Computed values

crystal, symmetry, theory, calculated energy band gap [eV], measured
β-lithium antimonide, -, N12-SX, 0.88, band gap = 1.25 eV (β)
GaB2As3, No. 44, DSH, 1.12, -